{"compound": "reaction SiClI* → SiI* + Cl* on Si-terminated ZrSi2(021) (axes c < a < b)", "method": "r2SCAN+rVV10//rev-vdW-DF2", "remark": "not checked against measurements", "reaction energy for separately adsorbed reactants and products [eV]": -0.94}
{"compound": "α-cristobalite SiO2(101) with 4.9 Q3 silanols (single Si-OH) per nm²", "system": "reaction O-Zr(C5H5)(NMe2)2* + O3 → O-Zr(C5H5)(NMe2)(NMeCH2-OOOH)* (oxidant's insertion; following O-H* + ZrCp(NMe2)3 → O-Zr(C5H5)(NMe2)2* + HNMe2; the grafted Zr is bonded to one O of the surface), 1.63 nm² simulation cell", "method": "HSE06-D3(BJ)//r2SCAN+rVV10", "remark": "not checked against measurements", "energy change on going from the separated reactants to the product [eV]": -2.14, "reaction energy relative to the separated reactants, product at the best site found [eV]": -2.60}
{"compound": "AlH2(CH3)(a) → AlH2(a) + CH3(a) at the Al-terminated RuAl(100) surface", "method": "optB88-vdW//rev-vdW-DF2", "remark": "this method puts whole depositions too far uphill", "reaction energy for separately adsorbed reactants and products [eV]": 0.43}
{"compound": "decomposition Si3H8* → SiH3SiH2SiH2* + H* over Si-terminated IrSi(011), indexed with b < a < c", "method": "optB88-vdW//rev-vdW-DF2", "remark": "not checked against measurements; an adsorbate has partly split", "reaction energy for separately adsorbed reactants and products [eV]": -1.85}
{"compound": "hydrogenated amorphous silicon carbonitride (SiCN:H) with 21% H (modelled as Si46N32C26H28)", "system": "reaction Si-H + NH3 → Si-NH2 + H2 of one molecule with one Si-H bond, at one 1.49 Å bond picked for a low transition state, with the attacked Si bonded to 1 H and 3 N, and the leaving H to 1 Si", "method": "PBE0-D3(BJ) on r2SCAN+rVV10 geometries", "remark": "the same calculation in r2SCAN+rVV10 missed its lab check on reaction energies; the glass is a bond-switching model; this glass's gap and easiest reactions may be those of defects", "ΔEr (free gas + empty glass → reacted glass + free gaseous byproduct, < 0 if favorable) [eV]": -0.80}
{"compound": "the reaction SiH4* + Br* → SiH3* + HBr* on Si-terminated NbSi2(10-12)", "method": "r2SCAN+rVV10//rev-vdW-DF2", "remark": "not checked against measurements", "reaction energy for separately adsorbed reactants and products [eV]": 1.33}
{"compound": "the reaction N(CH3)2* + CH3OH* → HN(CH3)2* + CH3O* on Mo(110)", "method": "rev-vdW-DF2", "remark": "not checked against measurements", "reaction energy for separately adsorbed reactants and products [eV]": -0.82}
{"compound": "reaction Ru(chd)* + O* → Ru(cyclo[CH2CHCHCHCHCH])* + OH* on Ru(0001)", "system": "chd: 1,3-cyclohexadiene", "method": "optB88-vdW//rev-vdW-DF2", "remark": "this method puts whole depositions too far uphill", "reaction energy for separately adsorbed reactants and products [eV]": 0.42}